Task: estimate the HSE06 ΔSCF on r2SCAN+rVV10 geometries result for a C atom (bonded to H, 2 C and Ru, and to Hf of the surface) of intact adsorbed Ru(EtCp)2 on am-HfO2 with a surface F concentration of 6.7 at./nm² (coverage 0.84 per nm²) (remark: not checked against measurements; one small patch, and a learned potential made the glass; the surface is metastable, as it has a lower form).
Answer: core-level C 1s binding-energy shift (relative to C bonded to H, 2 C and Ru in gaseous Ru(EtCp)2, 1.43, 1.43 and 2.18 Å from its heavy neighbours) 0.38 eV

Q: What does rev-vdW-DF2 give for the band of the Si-O stretch of OH bonded to Si (mixed with the bend of OH bonded to Si; motion of the slab's own bonds; 6 modes per cell) at the reacting site before the step O-H* + Mo(NMe2)4 → O-Mo(NMe2)3* + HNMe2 on α-cristobalite SiO2(101) with 4.9 single silanols per nm² (1.6 nm² cell) (remark: such values missed their lab check in r2SCAN+rVV10)?
A: The intensity-weighted band centre (harmonic) is 894 1/cm.